MACE-MPA-0 (machine-learned potential) run on Na2GaBO4 [I-4] finished: mean atomic volume = 11.1 Å3/atom
DFT-HSE06 run on BaSrMgS2Br2 [Cmcm] finished: mean atomic volume = 28.2 Å3/atom
DFT-PBEsol run on Cd8La2LiZn [Pmm2] finished: mean atomic volume = 22.3 Å3/atom
PET-OMat-S+D3(BJ) (machine-learned potential) run on CdHg6SeTe2S4 [Cm] finished: mean atomic volume = 28.7 Å3/atom
GAM run on ordered Pt5In0.5Ga2.5 [P2/m] finished: mean atomic volume = 15.7 Å3/atom
DFT-r2SCAN run on ScCoC2 [P4/nmm] finished: mean atomic volume = 10.0 Å3/atom
DFT-PBEsol run on Li2SrSe2 [P-3m1] finished: mean atomic volume = 22.5 Å3/atom
DFT-r2SCAN run on Mn3PtNi4 [Cmmm] finished: mean atomic volume = 12.4 Å3/atom
DFT-r2SCAN run on YMnAl3 [Pm-3m] finished: mean atomic volume = 18.4 Å3/atom
DFT-r2SCAN run on Al2MnWO8 [Cmmm] finished: mean atomic volume = 9.6 Å3/atom
MACE-MPA-0 (machine-learned potential) run on Ag21AlSn2 [Immm] finished: mean atomic volume = 18.3 Å3/atom
DFT-PBEsol run on AgAu3Hg4Se2S2 [P1] finished: mean atomic volume = 24.6 Å3/atom
HSE06+D3(BJ) run on Hf3TaS2TeSe5 [Pm] finished: mean atomic volume = 22.8 Å3/atom
DFT-HSE06 run on Ru2PdNiSi4 [Pm] finished: mean atomic volume = 13.3 Å3/atom
DFT-r2SCAN run on La4Ir8Si7Ge [I-42m] finished: mean atomic volume = 17.8 Å3/atom
DFT-r2SCAN run on MgIr2In [Fm-3m] finished: mean atomic volume = 15.7 Å3/atom
DFT-HSE06 run on K4Au4Se7S [Imm2] finished: mean atomic volume = 28.3 Å3/atom
DFT (LDA) run on Cu4Al3 [R3] finished: mean atomic volume = 12.4 Å3/atom
DFT-PBEsol run on Ag6InAu [P4/mmm] finished: mean atomic volume = 17.2 Å3/atom
PET-MAD-S 1.6 (machine-learned potential) run on Ta2MoN3 [Pmc2_1] finished: mean atomic volume = 11.2 Å3/atom
DFT-HSE06 run on ordered Ga0.4Al0.6As [Cm] finished: mean atomic volume = 22.9 Å3/atom
DFT-r2SCAN run on Cu4Cd2HfSnS8 [Amm2] finished: mean atomic volume = 21.1 Å3/atom
SG4 run on Na2ScSbSe4 [P2/m] finished: mean atomic volume = 23.9 Å3/atom
SevenNet-l3i5 (machine-learned potential) run on CaMg2Cu2 [C2/m] finished: mean atomic volume = 21.7 Å3/atom